{"compound": "orthorhombic TiMo3B4", "space_group": "Pmm2, #25", "system": "at the lattice parameters of TiNb3B4", "method": "r²SCAN", "avg. NN distance rNN [Å]": 2.129, "average distance from the Mo site to its 7 nearest neighbors [Å]": 2.424}
{"compound": "orthorhombic La2NiGe3", "space_group": "Pmm2, #25", "method": "LDA", "average volume per atom [Å^3/atom]": 21.0}
{"compound": "hexagonal CsZnAs", "space_group": "P-6m2, #187", "method": "MACE-MPA-0 (machine-learned potential)", "average volume per atom [Å^3/atom]": 32.0}
{"compound": "tetragonal In2GaP3", "space_group": "I-4m2, #119", "system": "-0.75% (001) biaxial strain", "method": "HSE", "calculated minimum vertical band gap [eV]": 1.658}